Q: What does r2SCAN meta-GGA give for N at the Σ11 symmetric tilt grain boundary of bcc Mo with boundary plane (332) and tilt axis [1-10] (most stable site, one solute atom per 0.93 nm²)?
A: The d_min(N-Mo) at the N solute is 2.07 Å, the net Bader charge of the N solute is -1.53 e and the V_Voronoi of the N solute is 9.9 Å^3.

Q: What does transition-state theory on rev-vdW-DF2//r2SCAN+rVV10 give for the reaction MoCl5 → MoCl4* + Cl* at a full inhibitor layer of butylphosphonic acid (bound by BuPO3H2 → PC4H10O3* + ½ H2; 5.6 per nm²), less one molecule per cell, on pristine (100) surface of TiN (1.78 nm² cell, gas at 10 Pa) (remark: not checked against measurements; a product has no bond to the surface, and might desorb; an unconfirmed saddle; each molecule is taken to wait as the bound ion; the adsorbed precursor is ionized, so this holds only at about one per cell; the product can fall back, so it assumes a further step that takes 1 s; with estimated vibrations)?
A: The base-10 logarithm of the per-site net rate in s⁻¹ at 250 °C, assuming no competing reactions is -2.4, the base-10 logarithm of the per-site net rate in s⁻¹ at 400 °C, assuming no competing reactions is -5.2 and the base-10 logarithm of the per-site net rate in s⁻¹ at 550 °C, assuming no competing reactions is -6.9.